First-principles data

Task: estimate the MACE-MPA-0 (machine-learned potential) result for tetragonal Fe₂AlSi (P4/mmm).
Answer: atomic volume 11 Å^3/atom

Task: estimate the r²SCAN result for orthorhombic TaW₂ (Cmmm).
Answer: heat of formation -0.1 eV/atom